Calculated properties

| compound | symmetry | system | functional | remark | computed VBM–CBM gap [eV] | lab value |
|---|---|---|---|---|---|---|
| TlFeSe$_{2}$ | No. 12 | -3% uniaxial deformation along [010] | DFT (LDA) | not the ground state; doubtful | 0.0 | unstrained TlFeSe2 (C2/m): band gap 0.68 eV (electrical conductivity vs temperature) |
| HfRhPb | No. 62 | lattice fixed to that of HfRhGe | r2SCAN+rVV10 | - | 0.0 | - |
| L12 TaCo$_{3}$ | - | -3% uniaxial deformation along [111] | rMS-RPBEl | - | 0.0 | - |
| LiBi$_{4}$Nb$_{3}$O$_{14}$ | No. 15 | - | hybrid DFT (HSE06) | - | 4.1 | band gap 3.0 eV |